Simulation summary

Compound	Symmetry	Case	Theory	Result
C₁₀H₂F₄O₂S	No. 2	at 2 GPa	DD-RSH-CAM	calculated Eg 5.9 eV
post-perovskite MgGeO3	Cmcm	+0.5% biaxial strain in the (001) plane	LAK	directionally averaged hole effective mass (harmonic mean) 1.603 m_0; E(ε) − E(0) 0.467 meV per atom; avg. in-plane stress (+ = tension) 2.148 GPa